Calculated properties

compound	space group	case	method	result
tetragonal potassium rhodium phosphide (KRh5P3)	P4/nmm	-	r2SCAN	net spin moment 0.00 μ_B/atom
Ti2Ta5W2Hg2B16	R-3m	-	r2SCAN	density ρ 11.85 g/cc; energy above the convex hull of competing phases 96 meV/atom; atomisation energy per atom 6.74 eV atom⁻¹; electronic DOS g(E_F) 0.26 per eV per atom
BaCaH4	P21/c	-	DD-RSH-CAM with spin-orbit coupling	calculated band gap 4.57 eV
orthorhombic Zr12Ge2N4PoTe	Pmm2	-	r2SCAN	density ρ 7.62 g/cc; energy above the convex hull of competing phases 43 meV/atom; atomisation energy per atom 6.18 eV atom⁻¹; electronic DOS g(E_F) 0.33 per eV per atom
rhombohedral Ca-Al compound CaAl3	R-3m	-	r2SCAN	density ρ 2.47 g/cc; energy above the convex hull of competing phases 8 meV/atom; atomisation energy per atom 3.48 eV atom⁻¹; electronic DOS g(E_F) 0.41 per eV per atom
cubic Au-In compound Au3In7(111)	Im-3m	-	r2SCAN	vacuum work function 4.01 eV
cubic barium dihydride (BaH2)	Fm-3m	-	HSE06	calculated minimum direct band gap 3.12 eV
rhombohedral titanium gold nitride (Ti3Au2N2)	R-3m	(0001) face	r2SCAN	surface energy per unit area 1.05 J/m^2
tetragonal Mn-Ni-Sn compound Mn2Ni3Sn2	P-4m2	-	r2SCAN	formation energy from the elements -0.23 eV atom⁻¹
tetragonal copper(II) aluminate (CuAl2O4)	P4122	(110) face	r2SCAN+U	valence band maximum below the vacuum level 6.10 eV
cubic zinc indium fluoride (ZnInF3)	Pm-3m	-	r2SCAN+rVV10	cell volume per atom 13.7 Å^3/atom
Ba2SrAs4	Fdd2	-	r2SCAN+rVV10	formation energy from the elements -1.19 eV atom⁻¹
triclinic Li2MgSiTe2Se2	P1	-	r2SCAN+rVV10	formation energy from the elements -0.92 eV atom⁻¹
monoclinic barium bismuth oxide (Ba3BiO5)	Cm	-	G0W0 with spin-orbit coupling	calculated band gap 3.31 eV
Rb4Ta5W10N20	Amm2	(100) surface	r2SCAN+rVV10	surface energy per unit area 0.52 J/m^2
cubic Tc3Sb3As4(211)	Im-3m	-	r2SCAN+rVV10	surface energy per unit area 0.96 J/m^2